With r2SCAN+rVV10, we obtain for CsKSe (Pnma, orthorhombic) a Cs 5p orbital occupancy per atom of 5.9, an occupied Cs 5p band center relative to the valence band maximum of -8.36 eV, a K 3p orbital occupancy per atom of 6.0, an occupied K 3p band center relative to the valence band maximum of -13.40 eV, a Se 4p orbital occupancy per atom of 5.4 and an occupied Se 4p band center relative to the valence band maximum of -0.33 eV.
Calculations on La2Pt6BSb (Cm) with r2SCAN yield a La 5d orbital occupancy per atom of 1.9, an occupied La 5d band centre relative to EF of -3.20 eV, a La 4f orbital occupancy per atom of 0.2, an occupied La 4f band centre relative to EF of -2.44 eV, a Pt 5d orbital occupancy per atom of 9.0 and an occupied Pt 5d band centre relative to EF of -3.41 eV.
Calculations on Na2Pb3NpSe6 (C2/m) with r2SCAN+rVV10 yield a Pb 6s orbital occupancy per atom of 1.9, an occupied Pb 6s band center relative to the valence band maximum of -7.09 eV, a Pb 6p orbital occupancy per atom of 1.6, a Np 6d orbital occupancy per atom of 2.3, a Np 5f orbital occupancy per atom of 4.0 and an occupied Np 5f band center relative to the valence band maximum of -0.99 eV.
Calculations on AcAg3Sc4O12 (Im-3) with r2SCAN yield an Ac 5f orbital occupancy per atom of 0.4, an occupied Ac 5f band center relative to the valence band maximum of -2.00 eV, an O 2p orbital occupancy per atom of 4.9 and an occupied O 2p band center relative to the valence band maximum of -1.94 eV.
Calculations on RbKCoO3 (P21/m, monoclinic) with r2SCAN+U yield a Rb 4p orbital occupancy per atom of 5.9, an occupied Rb 4p band center relative to the valence band maximum of -10.15 eV, a K 3p orbital occupancy per atom of 5.9, an occupied K 3p band center relative to the valence band maximum of -12.87 eV, a Co 3d orbital occupancy per atom of 6.9 and an occupied Co 3d band center relative to the valence band maximum of -4.04 eV.
Calculations on TlAgHg2Cl8 (P-1, triclinic) with r2SCAN+rVV10 yield a Tl 6s orbital occupancy per atom of 1.1, an occupied Tl 6s band center relative to the valence band maximum of -7.02 eV, a Tl 6p orbital occupancy per atom of 1.3, an Ag 4d orbital occupancy per atom of 9.9, an occupied Ag 4d band center relative to the valence band maximum of -1.79 eV and a Hg 5d orbital occupancy per atom of 9.9.
With r2SCAN, we obtain for Rb2ZnH4 (Pnma, orthorhombic) a Rb 4p orbital occupancy per atom of 6.0, an occupied Rb 4p band center relative to the valence band maximum of -9.92 eV, a Zn 3d orbital occupancy per atom of 10, an occupied Zn 3d band center relative to the valence band maximum of -4.83 eV, a H 1s orbital occupancy per atom of 1.6 and an occupied H 1s band center relative to the valence band maximum of -1.19 eV.
Calculations on Pt2ZnSi2 (C2/m, monoclinic) with r2SCAN yield a Pt 5d orbital occupancy per atom of 9.0, an occupied Pt 5d band centre relative to EF of -4.46 eV, a Zn 3d orbital occupancy per atom of 10, an occupied Zn 3d band centre relative to EF of -7.59 eV, a Si 3p orbital occupancy per atom of 2.9 and an occupied Si 3p band centre relative to EF of -4.68 eV.
With r2SCAN, we obtain for V2Se3 (P-1, triclinic) a V 3d orbital occupancy per atom of 3.7, an occupied V 3d band centre relative to EF of -1.93 eV, a Se 4p orbital occupancy per atom of 4.6 and an occupied Se 4p band centre relative to EF of -3.34 eV.
Calculations on Cs3U2Ge2O11 (P21/c, monoclinic) with r2SCAN+U yield a Cs 5p orbital occupancy per atom of 5.9, an occupied Cs 5p band center relative to the valence band maximum of -7.59 eV, a U 6d orbital occupancy per atom of 1.6, an occupied U 6d band center relative to the valence band maximum of -3.96 eV, a U 5f orbital occupancy per atom of 2.5 and an occupied U 5f band center relative to the valence band maximum of -2.18 eV.
Calculations on Zr2Co3Sn2 (R3m) with r2SCAN yield a Sn 5p orbital occupancy per atom of 3.1 and an occupied Sn 5p band centre relative to EF of -3.35 eV.
Calculations on KSbO2 (C2/c) with r2SCAN yield a K 3p orbital occupancy per atom of 6.0, an occupied K 3p band center relative to the valence band maximum of -12.87 eV, a Sb 5s orbital occupancy per atom of 1.4, an occupied Sb 5s band center relative to the valence band maximum of -6.66 eV, a Sb 5p orbital occupancy per atom of 1.7 and an occupied Sb 5p band center relative to the valence band maximum of -3.38 eV.
Calculations on Na3Pu2SbTe6 (C2/m) with r2SCAN+rVV10 yield a Te 5s orbital occupancy per atom of 1.7, an occupied Te 5s band center relative to the valence band maximum of -10.40 eV, a Te 5p orbital occupancy per atom of 4.6 and an occupied Te 5p band center relative to the valence band maximum of -1.87 eV.
With r2SCAN+rVV10, we obtain for LiGaSnSe4 (I-4, tetragonal) a Ga 4s orbital occupancy per atom of 1.0, an occupied Ga 4s band center relative to the valence band maximum of -6.80 eV, a Ga 4p orbital occupancy per atom of 1.8, a Sn 5s orbital occupancy per atom of 1.3, an occupied Sn 5s band center relative to the valence band maximum of -7.53 eV and a Sn 5p orbital occupancy per atom of 2.0.
With r2SCAN, we obtain for YCoRuB2 (I-4m2, tetragonal) an Y 4d orbital occupancy per atom of 1.9, an occupied Y 4d band centre relative to EF of -2.91 eV, a Co 3d orbital occupancy per atom of 7.9, an occupied Co 3d band centre relative to EF of -1.83 eV, a Ru 4d orbital occupancy per atom of 7.3 and an occupied Ru 4d band centre relative to EF of -3.37 eV.
Calculations on K4ZnU3N8 (R-3m, rhombohedral) with r2SCAN yield a K 3p orbital occupancy per atom of 6.0, an occupied K 3p band center relative to the valence band maximum of -14.14 eV, a Zn 3d orbital occupancy per atom of 10, an occupied Zn 3d band center relative to the valence band maximum of -5.96 eV, a U 6d orbital occupancy per atom of 2.0 and an occupied U 6d band center relative to the valence band maximum of -2.87 eV.
With r2SCAN, we obtain for Mg5Ir2Cu (Pbam, orthorhombic) an Ir 5d orbital occupancy per atom of 8.7, an occupied Ir 5d band centre relative to EF of -2.17 eV, a Cu 3d orbital occupancy per atom of 9.9 and an occupied Cu 3d band centre relative to EF of -3.26 eV.
Calculations on CaNi2Ga2B (P4/mmm) with r2SCAN yield a Ni 3d orbital occupancy per atom of 8.8, an occupied Ni 3d band centre relative to EF of -2.54 eV, a Ga 4s orbital occupancy per atom of 1.3, an occupied Ga 4s band centre relative to EF of -6.89 eV, a Ga 4p orbital occupancy per atom of 2.5 and an occupied Ga 4p band centre relative to EF of -3.18 eV.
With r2SCAN+U, we obtain for FeCrO4F (C2/c, monoclinic) a F 2p orbital occupancy per atom of 5.7 and an occupied F 2p band center relative to the valence band maximum of -3.15 eV.
With r2SCAN, we obtain for Ti6Sn2ON (C2/m, monoclinic) an O 2p orbital occupancy per atom of 4.9, an occupied O 2p band centre relative to EF of -7.26 eV, a N 2p orbital occupancy per atom of 4.2 and an occupied N 2p band centre relative to EF of -5.32 eV.
Calculations on Sr2Cu2In3 (C2/m, monoclinic) with r2SCAN yield a Cu 3d orbital occupancy per atom of 9.8, an occupied Cu 3d band centre relative to EF of -3.12 eV, an In 5s orbital occupancy per atom of 1.3, an occupied In 5s band centre relative to EF of -5.60 eV, an In 5p orbital occupancy per atom of 2.7 and an occupied In 5p band centre relative to EF of -2.48 eV.
With r2SCAN, we obtain for KSc(SeO4)2 (C2/m) an O 2p orbital occupancy per atom of 4.9 and an occupied O 2p band center relative to the valence band maximum of -2.05 eV.
Calculations on Zn(H2SO4)2(HSO4)2 (P21/c, monoclinic) with r2SCAN+rVV10 yield an O 2p orbital occupancy per atom of 4.9 and an occupied O 2p band center relative to the valence band maximum of -3.13 eV.
With r2SCAN+U, we obtain for MnP3O9 (P-1, triclinic) a Mn 3d orbital occupancy per atom of 4.8, an occupied Mn 3d band center relative to the valence band maximum of -3.45 eV, a P 3p orbital occupancy per atom of 1.1, an occupied P 3p band center relative to the valence band maximum of -6.18 eV, an O 2p orbital occupancy per atom of 5.0 and an occupied O 2p band center relative to the valence band maximum of -3.53 eV.
Calculations on CuCoP2O7 (P1, triclinic) with r2SCAN+U yield a Cu 3d orbital occupancy per atom of 9.2, an occupied Cu 3d band center relative to the valence band maximum of -1.89 eV, a Co 3d orbital occupancy per atom of 7.2, an occupied Co 3d band center relative to the valence band maximum of -2.40 eV, a P 3p orbital occupancy per atom of 1.1 and an occupied P 3p band center relative to the valence band maximum of -6.40 eV.
With r2SCAN+rVV10, we obtain for C10H8Cl2CoN2 (P-1, triclinic) a C 2p orbital occupancy per atom of 2.6, an occupied C 2p band center relative to the valence band maximum of -5.61 eV, a Cl 3p orbital occupancy per atom of 5.6 and an occupied Cl 3p band center relative to the valence band maximum of -2.65 eV.
With r2SCAN, we obtain for Hf3Zn2Ga2 (Immm, orthorhombic) a Ga 4p orbital occupancy per atom of 2.7 and an occupied Ga 4p band centre relative to EF of -2.94 eV.
Calculations on Y2MnIr4Si3 (P-4m2, tetragonal) with r2SCAN yield a Si 3p orbital occupancy per atom of 2.9 and an occupied Si 3p band centre relative to EF of -4.32 eV.
With r2SCAN+rVV10, we obtain for GeAs (R-3m, rhombohedral) a Ge 4s orbital occupancy per atom of 1.3, an occupied Ge 4s band centre relative to EF of -9.82 eV, a Ge 4p orbital occupancy per atom of 2.5, an As 4s orbital occupancy per atom of 1.7, an occupied As 4s band centre relative to EF of -11.08 eV and an As 4p orbital occupancy per atom of 3.4.
With r2SCAN, we obtain for Na2CdThS4 (P2/m, monoclinic) a Cd 4d orbital occupancy per atom of 10, an occupied Cd 4d band center relative to the valence band maximum of -7.48 eV, a Th 6d orbital occupancy per atom of 2.2, a Th 5f orbital occupancy per atom of 0.7, an occupied Th 5f band center relative to the valence band maximum of -1.29 eV and a S 3p orbital occupancy per atom of 4.9.
With r2SCAN, we obtain for YZr6Sn4 (R-3m, rhombohedral) a Sn 5p orbital occupancy per atom of 3.0 and an occupied Sn 5p band centre relative to EF of -2.43 eV.
With r2SCAN+rVV10, we obtain for C5H3NO3S (Pna21) a N 2p orbital occupancy per atom of 1.8, an occupied N 2p band center relative to the valence band maximum of -7.83 eV, a S 3p orbital occupancy per atom of 3.7 and an occupied S 3p band center relative to the valence band maximum of -3.45 eV.